When tetragonal Ag2ZnSiTe4 (I-4, tetragonal) is calculated with PBEsol, the atomic volume is 28.9 Å^3/atom. When Ag5Cu4 (I4/mmm) is calculated with HSE06, the E_form is 0.08 eV atom⁻¹. When Mo2Si (P-62m) is calculated with PBEsol, the ρ(300 K) is 78.9 μΩ·cm. We ran PBEsol on IrNi2InB (P4/mmm) and found that its ρ0λ within the basal plane is 11.73 10⁻¹⁶ Ω m², its bulk resistivity × MFP, c direction is 13.32 10⁻¹⁶ Ω m², its Poisson's ratio (Voigt–Reuss–Hill average) is 0.369, its vL (polycrystal) is 5.005 km/s, its shear sound speed (polycrystalline) is 2.277 km/s and its ΘD (elastic) is 329.4 K. We ran HSE06 on tetragonal BeCdO2 (I-42d, tetragonal) and found that its calculated direct gap Eg,dir is 2.994 eV. We ran mBEEF on rhombohedral CuBiSe2 (R3m, rhombohedral) and found that its E_form is -0.17 eV atom⁻¹. Experiment gives CuBiSe2 (phase not stated) a formation enthalpy of -105.9 kJ/mol (298 K, EMF). We ran r2SCAN+rVV10+SOC on monoclinic YBiSe2F2 (Pm, monoclinic) and found that its calculated E_gap is 1.50 eV. We ran PBEsol on orthorhombic copper germanium telluride (Imm2, orthorhombic) (ε_[001] = -0.75%, uniaxial) (remark: without LO-TO splitting) and found that its highest optical phonon frequency at Γ is 217 cm-1.